We ran PBE0-D3(BJ)//ωB97X-D3(BJ) on the gas-phase dissociative ionization e⁻ + MoCl4(NCMe) → MoCl3(NCMe) + Cl⁺ + 2 e⁻ (NCMe: acetonitrile) (remark: not checked against measurements) and found that its thermochemical threshold energy at 0 K is 16.41 eV. When an ordered monolayer of the silanetriol C2H8O3Si (O-H* + R-Si(OH)3 → O-Si(OH)2R* + H2O, R = ethyl) on (0001) face of α-quartz (SiO2) carrying 9.7 geminal silanol groups per square nanometre is calculated with rev-vdW-DF2 (remark: this kind of calculation missed its lab check; the silanes aren't cross-linked), the packing density with the lowest energy per molecule (out of 3.25 and 4.87) is 3.25 molecules/nm². When a single Ru adatom on TiN(111), with a full layer of O in the places of the next N is calculated with rev-vdW-DF2 (remark: the same calculation in r2SCAN+rVV10 missed its lab check on metal adatoms; an idealized termination), the adsorption energy from the free atom (negative if bound) is -3.217 eV. We ran optB88-vdW//rev-vdW-DF2 on BO adsorbed on the Co/Si termination of CoSi(100) (remark: the same calculation in rev-vdW-DF2 missed its lab check) and found that its formation energy (against BH3(g), H2O(g) and H2(g)) is -1.75 eV.